Simulation summary

(cyclopentadienyl)tris(dimethylamido)hafnium adsorbed on a full inhibitor layer of ethanethiol (bound by EtSH → C2H5S* + ½ H2; 6.3 per nm²), less one molecule per cell, on bare Ru(0001) (1.57 nm² cell) was studied in r2SCAN+rVV10, where its minimum Hf(molecule)–H(inhibitor) distance equals 3.10 Å, its height of the precursor Hf atom above the topmost heavy atom of the undisturbed layer equals 3.5 Å and its net Bader charge on the adsorbed molecule equals 0.02 e.
Methoxo(methyl)bis(methylcyclopentadienyl)hafnium adsorbed on a full inhibitor layer of butylphosphonic acid (bound by BuPO3H2 → PC4H10O3* + ½ H2; 5.4 per nm²), less one molecule per cell, on clean (111) surface of copper (slab cell with a surface area of 1.48 nm²) was studied in r2SCAN+rVV10 (remark: the reference layer relaxed to a lower form), where its minimum Hf(molecule)–H(inhibitor) distance equals 3.19 Å, its height of the precursor Hf atom above the topmost heavy atom of the undisturbed layer equals 3.5 Å and its net Bader charge on the adsorbed molecule equals 0.01 e.